Computed values

Compound, Symmetry, System, Theory, Remark, Result
W, Im-3m, "randomly placed F atoms on W sites, 6.0 per 100 lattice sites", r2SCAN on PBEsol geometries, many defects may have changed form on relaxing, estimated relative weight of W states in the Fermi-level PDOS 99 %; estimated relative weight of F states in the Fermi-level PDOS 1 %
Al2Cu, "I4/mcm, no. 140", "Ar randomly substituted for Al, 6.2 per 100 lattice sites, or 9% of the Al sites", r2SCAN on PBEsol geometries, "the lattice partly rebuilt itself on relaxing; a cell changed shape, which a film might not allow; not fully relaxed", estimated relative weight of Cu states in the Fermi-level PDOS 55 %; estimated relative weight of Al states in the Fermi-level PDOS 42 %; estimated relative weight of Ar states in the Fermi-level PDOS 3 %